Calculated properties

GGA-PBEsol predicts that hexagonal Ba4Zn3F14 (barium zinc fluoride) [#189] has a mean atomic volume of 15 Å3/atom.